Simulation summary

DFT-r2SCAN gives the (001) surface of LaCuOTe (P4/nmm) (ending in half a plane of Cu over Te, from the bulk band edges) an ionization energy of 4.89 eV. DFT-HSE06 gives fluorine on the oxygen site in tetragonal lithium calcium germanate (I-42m, #121) a (+1/-1) thermodynamic transition level above the valence band edge of 4.56 eV and a (+1/-1) thermodynamic transition level below the conduction band edge of 1.61 eV.